Calculated properties

Task: estimate the RPBE result for InP (indium monophosphide) (ε_[110] = +0.75%, uniaxial).
Answer: electron effective mass 0.05 m_0
When unstrained InP (F-43m) is measured, the electron mass is 0.077 m_e (conductivity).

Q: What does DFT (r2SCAN) give for NaInTe2 (I4/mcm, tetragonal)?
A: The harmonic mean of the directional hole effective masses is 0.522 m_0.

Task: estimate the SCAN result for B2 MgAg (Pm-3m).
Answer: density of electronic states g(E) within roughly 0.2 eV on either side of the Fermi level 0.263 states/eV per atom and Fermi velocity averaged over the Fermi surface 13.35 10⁵ m/s

Task: estimate the HSE06@PBE result for CaZrO3 (calcium zirconium trioxide) (P4mm, tetragonal) (fixed PbZrO3 cell).
Answer: theoretical band gap 4.99 eV

Task: estimate the SevenNet-0 (machine-learned potential) result for Ti3NbSi8 (Amm2).
Answer: cell volume per atom 14.6 A^3/atom

Task: estimate the PBE+D3(BJ) result for NbWMo2S8 (Imm2, orthorhombic) (-1.5% biaxial strain parallel to (010)).
Answer: maximum first-shell Nb–neighbour separation r_max 2.438 angstrom and ε⊥ (normal to the (010) plane) 0.409 %

Q: What does DFT (r2SCAN) give for a freestanding sheet of MoTe2 (molybdenum(IV) telluride)?
A: The IP is 5.06 eV.

Q: What does PET-MAD-S 1.6 (machine-learned potential) give for Li5Sb (R32, rhombohedral) (+1.6% biaxial strain parallel to (0001))?
A: The ΔE vs. the undeformed cell is 1.331 meV per atom and the mean in-plane stress σ∥ (positive = tensile) is 0.713 GPa.

Task: estimate the DFT (PBEsol) result for TaAs2 (tantalum diarsenide) (C2/m, monoclinic).
Answer: cell volume per atom 17.7 A^3/atom

Q: What does DFT (PBE) give for PdNi2ZnSb4 (P2/m) (-1.5% biaxial strain in the (100) plane)?
A: The cell volume per atom is 19.5 A^3/atom.

Q: What does HSE06@PBE give for a freestanding sheet of MoSSe?
A: The theoretical Eg (direct) is 2.025 eV.

Q: What does PET-OMat-S (machine-learned potential) give for Ba2ZrPbO6 (Fm-3m, cubic) (-3% biaxial strain parallel to (001))?
A: The ΔE vs. the undeformed cell is 25.01 meV per atom and the mean in-plane stress σ∥ (positive = tensile) is -9.088 GPa.

Q: What does DFT (LDA) give for Sr2TiMnSe6 (Fm-3m, cubic)?
A: The ρ_calc is 5.497 g/cm3, the ⟨dNN⟩ is 2.597 angstrom, the lattice parameter a is 9.685 angstrom and the average Se-site bond length (2 nearest neighbors) is 2.421 angstrom.

Q: What does DFT (PBE) give for SrPbZr2O6 (Pmm2, orthorhombic) (at 5 gigapascals)?
A: The lattice parameter a is 4.117 angstrom, the lattice parameter b is 8.264 angstrom, the lattice parameter c is 4.199 angstrom, the ρ_calc is 6.662 g/cm3, the ⟨dNN⟩ is 2.152 angstrom and the smallest first-neighbour distance of strontium is 2.702 angstrom.

Q: What does PBE0 give for AlB3N4 (P-6m2, hexagonal) (at 1.5 gigapascals)?
A: The theoretical Eg (direct) is 4.148 eV.

Q: What does MS2 give for Mg4GeSiO8 (P3m1, trigonal) (+3% (0001) biaxial strain, out-of-plane dimension fixed)?
A: The theoretical band gap is 3.86 eV.